A Ga atom (bonded to 5 O; to 4 O without the defect; 2.42 Å from the defect) at interstitial H (charge -1; as a hydroxyl; nearest metals Ga at 2.3 Å, Ga at 2.4 Å, Ga at 2.4 Å, Zn at 2.7 Å and Ga at 3.1 Å) in gallium zinc oxide (amorphous, 5 Ga per 1 Zn) was studied in HSE06 on r2SCAN geometries (remark: such values missed their lab check; a learned potential made the glass; metals trap two of the electrons; includes a lasting rearrangement of the glass), where its ⁷¹Ga quadrupolar coupling constant C_Q equals -18.1 MHz. Within DFT (r2SCAN), an O atom (bonded to 1 In, 1 Ga and 1 Zn; 2.36 Å from the defect) at interstitial H (charge -1; as H on metal; nearest metals Zn at 1.6 Å, Ga at 1.7 Å, Zn at 3.0 Å, Ga at 3.2 Å and In at 3.3 Å) in amorphous InGaZnO4 (cooled at 3 K/ps) (remark: such values missed their lab check; a learned potential made the glass; usually not the lowest form at this charge) is found to have a C_Q(¹⁷O) of 3.72 MHz and a η (EFG) of 0.76. gaseous Ga(GeH3)Cl2 (name: dichloro(germyl)gallium) was studied in binary-encounter-Bethe (BEB) theory on G0W0 levels//ωB97X-D3(BJ) (remark: not checked against measurements), where its total cross section for ionization by electron impact at 12 eV equals 0.257 Å², its total cross section for ionization by electron impact at 15 eV equals 2.34 Å², its total cross section for ionization by electron impact at 20 eV equals 6.02 Å², its total cross section for ionization by electron impact at 30 eV equals 10.6 Å², its total cross section for ionization by electron impact at 50 eV equals 13.9 Å² and its total cross section for ionization by electron impact at 70 eV equals 14.2 Å². A strontium-for-aluminum substitution (Sr_{Al}) in cubic InAl3As4 (space group P-43m, #215) (ordered alloy, elemental reference states for all atomic chemical potentials) was studied in hybrid DFT (HSE06) (remark: not checked against measurements), where its formation energy with the Fermi level at midgap equals 0.87 eV, its most stable charge state with the Fermi level at midgap equals -1 e, its formation energy at the VBM for charge state 0 equals 1.49 eV and its formation energy at the VBM for charge state -1 equals 1.95 eV.